First-principles data

1. In3Al3N5P in P3m1, +1.5% biaxial strain in the (0001) plane: r²SCAN+rVV10 V/N 15 Å^3/atom
2. ordered In0.4Ga0.4Al0.2N in C2221, +0.5% uniaxial strain along [010]: CHGNet 0.3.0+D3(BJ) (machine-learned potential) V/N 13 Å^3/atom